DFT (PBEsol) run on LaPdGeP in #129 finished: formation energy = -1.00 eV/atom
r2SCAN+rVV10 run on cubic SnTe, cobalt substituting for tin, 1 out of 16 finished: substitution energy = 1.43 eV
r2SCAN-L run on MgAg2GeSe4 in #5 finished: onset of strong absorption (10 per μm) = 1.806 eV, reflectance at 589 nm = 28.77 %, refractive index at 589 nm = 2.755, extinction coefficient at 589 nm = 1.170, refractive index at 193 nm = 2.099, extinction coefficient at 193 nm = 1.955
PBEsol+D3 run on SrHOBr in #186, chlorine substituting for oxygen, 1 out of 8 (remark: doubtful: differences from other cells or methods may come from unequal k-meshes, smearings or other settings) finished: largest spin moment on one atom = 0.216 μB
HSEsol run on Nb2Co3Al (10-10) surface in #194, thickness t = 4.2 Å (remark: doubtful: it includes the strain energy of another functional's geometry) finished: surface energy = 3.02 J/m2
MS1 run on TiNiGeSi in Pmn21, (100) surface, 7.7 Å film finished: theoretical band gap = 0.00 eV
hybrid DFT (HSE06) run on Mn3Ga2Al2, (100) slab, around 8 Å in thickness, indices relative to the ordered structure's axes finished: density of states within about 0.2 eV of the Fermi level = 0.381 states/eV per atom, spin polarisation near the Fermi level = -24.78 %, largest spin moment on one atom = 3.865 μB
PET-OMat-S (machine-learned potential) run on IrPt in #166 finished: volume = 15.1 Å³/atom
DFT (PBEsol) run on CaYPt4Sn2 (11-20) surface in #187, thickness t = 6.8 Å finished: work function = 4.04 eV
PET-OMat-S (machine-learned potential) run on CoCu (11-20) surface in #166, thickness t = 7.4 Å finished: surface energy = 2.08 J/m2
optB88-vdW run on RaB2SnO6 in #148, neutral interstitial boron, 40 atoms per supercell (remark: doubtful: the cell's symmetry or starting geometry may have kept it from a lower structure) finished: theoretical gap between filled and empty levels = 0.000 eV
M06-SX run on Hg3SeTe2 in #156, neutral antisite mercury on the selenium sublattice (site 2 of 2), 36 atoms per supercell finished: largest spin moment on one atom = 0.000 μB
DFT (PBEsol) run on quadruple perovskite YFe4Cu3O12 in Im-3, neutral Cu vacancy, 40-atom cell finished: density of states within about 0.4 eV of the Fermi level = 0.561 states/eV per atom, spin polarisation near the Fermi level = -31.93 %, net spin moment of the cell = 13.76 μB, largest spin moment on one atom = 1.461 μB
DFT (PBEsol) run on layered LiMoO2 (10-10) surface in #166, thickness t = 5.6 Å finished: surface energy = 1.87 J/m2
DFT (r2SCAN) run on chalcopyrite-type BeSiP2 finished: shear modulus (Hill average) = 76.40 GPa, Young's modulus (Hill average) = 182.6 GPa, elastic constant C11 = 175.3 GPa, elastic constant C12 = 59.52 GPa, elastic constant C13 = 61.96 GPa, elastic constant C33 = 179.9 GPa
optPBE-vdW run on Co2Ni2Cu in P-3m1, (10-10) surface, 6.4 Å film finished: magnetic moment = 0.93 μB/atom
DFT (PBEsol) run on Pt2Pd12CdAg in #139 finished: formation energy = -0.07 eV/atom
rev-vdW-DF2 run on InSbSe in #8, tellurium substituting for selenium (site 2 of 2), 1 out of 12 finished: substitution energy = 0.44 eV
r2SCAN+SOC run on Ta2NbRu in Fm-3m, (110) surface, 6.8 Å film finished: theoretical band gap = 0.00 eV
MS0 run on Ti5NbTa2C6 in #38 (remark: doubtful: it includes the strain energy of another functional's geometry) finished: energy of mixing from Ti3TaC3 and Nb3TaC3 in the Cmcm structure = -17.21 meV/atom
DFT (r2SCAN) run on ordered In0.5Ga0.5P0.5Sb0.5 in #115, silicon substituting for antimony (next to 4 Ga), 1 out of 8 finished: substitution energy = 0.78 eV
PET-OMAD-S (machine-learned potential) run on TiTa2W3 in P4/mmm, Hf substituting for Ta, 1 in 8 finished: substitution energy = 0.59 eV
DFT (PBEsol) run on ordered Ga1.5Al0.5NAs in #6, neutral aluminum vacancy, 32 atoms per supercell finished: density of states within about 0.4 eV of the Fermi level = 0.143 states/eV per atom
DFT (PBEsol) run on Pd6Cu5Ge in #71, neutral antisite palladium on the copper sublattice (next to 6 Cu and 8 Pd), relative to the pure elements, supercell of 24 atoms finished: formation energy = 0.40 eV